DFT results

Formula; Symmetry; Case; Functional; Remark; Result
BaSc8Sn2Te8; Pmma; -; r2SCAN meta-GGA; -; formation energy per atom -1.31 eV/atom
F2 O9 Pb2 Ti4; C2/m; -; r2SCAN meta-GGA; -; "D_calc 6.18 g/cm^3; energy relative to competing phases -4 meV/atom; E_coh per atom 6.01 eV/atom"
Br1 O2 Sn2; I4/mmm; -; r2SCAN+rVV10; -; "D_calc 6.37 g/cm^3; energy relative to competing phases 163 meV/atom; E_coh per atom 4.08 eV/atom; DOS(E_F) 0.36 per eV per atom"
Ga1 Ge2 Ni2 Zn1; R3m; -; r2SCAN meta-GGA; -; net magnetization 0.00 μB per atom
LiPaO3; Cmcm; (010) surface; r2SCAN+rVV10; -; surface energy 0.56 J/m^2
KPa2ZrP4; R-3m; -; r2SCAN meta-GGA; -; "modulus of elasticity in shear 39 GPa; modulus of elasticity 100 GPa"
Ga33 O47; Pm; -; r2SCAN meta-GGA; with most of the surface rearranged; "degree of elongation of the equilibrium particle shape 1.04; fraction of the Wulff shape covered by the predominant {hkl} family 55 %; sphericity of the Wulff shape 0.78"
Ti2Ta2O9; C2/c; -; r2SCAN meta-GGA; -; "modulus of elasticity in shear 82 GPa; modulus of elasticity 203 GPa"
Zr2Ta2C3N; R-3m; dilute Cu solute; r2SCAN meta-GGA; -; "ΔH_sol(Cu) 2.06 eV; E_sol(Cu) at the solubility limit 2.06 eV; ΔV per Cu atom -1.2 Å³; heat of solution at saturation minus that from the element 0.00 eV"
Co2 Mn4 O11; C2/c; -; r2SCAN+U; -; net magnetization 0.00 μB per atom
N12 O1 P6 Zn4; I-43m; -; r2SCAN meta-GGA; -; net magnetization 0.00 μB per atom
Ba1 Li1 Sb1; P63/mmc; -; HSE06 hybrid DFT; -; calculated smallest valence-to-conduction band separation at the same k-point 1.45 eV